Calculated properties

formula	case	functional	remark	result
bare Cu2O(111)	surface O atom (bonded to Cu, and to C and Al of the adsorbate; 0.7 Å above the adsorbate-free surface's top heavy atom) beside reacted AlMe3 (split into CH3Al (on O), CH3 (on O) and CH3CuO (with CuO from the slab, with no bond to the surface)), coverage 0.81 per nm²	r²SCAN on r²SCAN+rVV10 geometries	another termination may be more stable; the surface is metastable, as it has a lower form; includes a rearrangement of the slab; other products may be lower	net Bader charge of the oxygen atom in the ground state -1.32 e; Q_Bader of O (final state, incl. core-hole charge) -0.79 e
Cu at the coincidence interface of Ir(111) with two sheets of graphene	one solute atom per 0.83 nm², matched at 13:16 surface cells, rotated by 13.9°, graphene strained by -0.5% and -0.5%	r²SCAN+rVV10	not checked against measurements; an idealized interface, with no sites tried inside the graphene	free-surface segregation energy of a substitutional solute in iridium, segregated to the Ir fracture surface (negative if bound) -0.38 eV